Crystal & Space group & Functional & Average electron effective mass [m₀] \\
\hline
monoclinic C$_{4}$H$_{3}$OsO$_{4}$P & Cc, #9 & r²SCAN+D3(BJ) & 3.52 \\